Simulation summary

monoclinic C10H12FNO3 (P2_1)
functional: r2SCAN+rVV10 shifted to the HSE06 gap
RI (long-wavelength limit): 1.67
electronic dielectric constant: 2.77
refractive index n (λ = 589 nm): 1.69
static electronic birefringence: 0.096
refractive-index anisotropy at 589 nm: 0.109
Abbe number V_d: 33

hexagonal Nb4GeC2As (P-6m2)
functional: r2SCAN meta-GGA
Ge-site V_zz: -11.9 ×10²¹ V/m²
quadrupole asymmetry parameter for germanium: 0.00
absolute value of eQV_zz/h at the germanium nucleus: 56.6 MHz
position of the highest-frequency peak in the germanium NQR spectrum: 9.44 MHz
C-site V_zz: 0.15 ×10²¹ V/m²
quadrupole asymmetry parameter for carbon: 0.00

tetragonal Rh5NbTa4 (P4/mmm)
functional: r2SCAN meta-GGA
average Bader charge of Ta: 1.09 e
average Bader charge of Nb: 1.02 e
average Bader charge of Rh: -1.07 e

orthorhombic CaSb3F15 (P2_12_12_1)
functional: r2SCAN meta-GGA
m*_DOS (electrons): 4.5 m0
conduction-band effective DOS at 300 K: 2.4e+20 cm⁻³
E_CB2 − E_CB1: 0.00 eV
hole effective mass: 10 m0
m_h* (DOS): 8.4 m0
effective DOS N_v (T = 300 K): 6.1e+20 cm⁻³

hexagonal Ni4TmB (P6/mmm)
functional: r2SCAN meta-GGA
remark: metallic, and in good metals electrons carry most of the heat
Pugh's ratio B/G: 2.09
longitudinal sound velocity v_L: 5.54 km/s
sound velocity v_T (shear mode): 2.99 km/s
v_m: 3.34 km/s
T_Debye: 436 K
κ_L,min: 1.2 W/mK

trigonal In2NbTi3N2 (P3m1)
functional: r2SCAN meta-GGA
interband ε_2 at 0.5 eV: 50
interband ε_2 at 0.75 eV: 32
interband ε_2 at 1 eV: 30
interband ε_2 at 1.25 eV: 24
interband ε_2 at 1.5 eV: 20
interband ε_2 at 2 eV: 23

CuMoC2O4NH5 (P-1)
functional: r2SCAN meta-GGA
formation energy from the elements: -0.81 eV/atom

orthorhombic TiK2F5 (Pnma)
functional: r2SCAN+U shifted to the HSE06 gap
RI (long-wavelength limit): 1.47
electronic dielectric constant: 2.16
refractive index n (λ = 589 nm): 1.48
static electronic birefringence: 0.035
refractive-index anisotropy at 589 nm: 0.034
Abbe number V_d: 65

orthorhombic Fe4LuGe2 (Pnnm)
functional: r2SCAN meta-GGA
V/N: 14.6 Å³/atom

Cs3La2BiSe6 (C2/m)
functional: r2SCAN+rVV10
energy above hull (E_hull): 2 meV/atom
E_coh per atom: 4.17 eV/atom
volumetric mass density: 5.38 g/cm3
ΔE_f with SOC: -1.677 eV/atom

tetragonal GaCu4Th2Si3 (P-4m2)
functional: r2SCAN meta-GGA
average Bader charge of Th: 1.79 e
average Bader charge of Cu: -0.48 e
average Bader charge of Ga: -0.11 e
average Bader charge of Si: -0.52 e

monoclinic TlLuC2O6 (C2/c)
functional: r2SCAN meta-GGA
bulk elastic modulus: 49 GPa